Computed values

Ru7Rh [Amm2, No. 38], sheared by +1.2% between the [001] and [100] axes by vdW-DF2 -> theoretical band gap Eg 0.00 eV